First-principles data

Ba2AgTaO6 in Fm-3m by r2SCAN meta-GGA → main component V<sub>zz</sub> of the EFG tensor at Ag 0.06 ×10²¹ V/m², EFG asymmetry parameter η at the Ag site 0.00, main component V<sub>zz</sub> of the EFG tensor at Ba -0.01 ×10²¹ V/m², EFG asymmetry parameter η at the Ba site 0.00, magnitude of e²qQ/h at the Ba site 0.057 MHz, highest-frequency Ba NQR line 0.029 MHz
Na<sub>5</sub>LiMn<sub>2</sub>(CO<sub>3</sub>)<sub>2</sub>(PO<sub>4</sub>)<sub>2</sub> in Pm, No. 6 by r2SCAN+U → m<sub>e</sub>* at 28° from the (100) plane normal 0.55 m0, [10−1]-direction electron mass 0.60 m0, conduction-band effective mass along b 0.61 m0
PbMo<sub>3</sub>(BO<sub>3</sub>)<sub>4</sub> in C2, No. 5 by r2SCAN+U → hole eff. mass (6° from c) 6.3 m0, hole effective mass along the b axis 15 m0, valence-band hole effective mass at an angle of 6° to the reciprocal axis a* 19 m0
CaRuIrGa<sub>2</sub> in P4/nmm, No. 129 by r2SCAN meta-GGA → mean atoms-in-molecules (AIM) basin volume for Ca 13.2 Å3, mean atoms-in-molecules (AIM) basin volume for Ru 20.9 Å3, mean atoms-in-molecules (AIM) basin volume for Ir 26.6 Å3, mean atoms-in-molecules (AIM) basin volume for Ga 14.9 Å3
SrCaSe<sub>2</sub> in P4/nmm, No. 129 by r2SCAN+rVV10 → main component V<sub>zz</sub> of the EFG tensor at Sr 1.60 ×10²¹ V/m², EFG asymmetry parameter η at the Sr site 0.00, magnitude of e²qQ/h at the Sr site 11.8 MHz, highest-frequency Sr NQR line 1.96 MHz, main component V<sub>zz</sub> of the EFG tensor at Ca -0.99 ×10²¹ V/m², EFG asymmetry parameter η at the Ca site 0.00
Rb<sub>2</sub>CuPS<sub>4</sub> in Fddd, No. 70 by r2SCAN+rVV10 → m*<sub>DOS</sub> (electrons) 2.3 m0, effective conduction band density of states (300 K) 8.8e+19 per cm³, energy offset of the second conduction band from the first 0.18 eV, hole eff. mass 2.1 m0, valence band DOS mass 3.2 m0, effective DOS N<sub>v</sub> (T = 300 K) 1.4e+20 per cm³
FrRa2Cr2F11 in I4/mmm by r2SCAN+U shifted to the HSE06 gap → refractive index n (λ → ∞) 1.52, high-frequency dielectric constant 2.30, optical constant n at 589 nm 1.53, optical anisotropy Δn in the long-wavelength limit 0.007, Δn at 589 nm 0.007, reciprocal dispersive power 81
TiTa<sub>3</sub>Mo in Cm, No. 8 by r2SCAN meta-GGA → partial DOS of Ti 3d states at E<sub>F</sub> per eV and Ti atom 1.11, partial DOS of Ta 5d states at E<sub>F</sub> per eV and Ta atom 0.88, partial DOS of Mo 4d states at E<sub>F</sub> per eV and Mo atom 0.52